Simulation summary

[r2SCAN on HSE06 geometries] 4H-SiC (P63mc), Mg on Si's site next to P on C's site, 4H polytype, charge +1, spin 1, on the quasi-cubic site of C and the quasi-cubic site of Si, about Cs symmetry: net spin on all the C atoms = 1.70 electrons, net spin on all the Mg atoms = 0.09 electrons, net spin on all the P atoms = 0.12 electrons, net spin on all the Si atoms = 0.09 electrons